Formula & Space group & Case & Functional & Result \\
\hline
In3TeS2 & C2/m & - & r2SCAN+D3(BJ) & formation energy from the elements -0.64 eV/atom \\
BiCsS2 & R3m & - & HLE16 & conduction-band effective mass 0.38 m_e \\
ordered AgI0.25Cl0.75 & Pm-3m & - & GGA-PBEsol & conduction-band effective mass 0.23 m_e \\
ordered In0.25Al0.75Sb & Pmm2 & +1.6% uniaxial strain along [100] & GGA-PBEsol & lowest q = 0 optical phonon frequency ν_opt (minus sign if imaginary) 44.34 cm-1 \\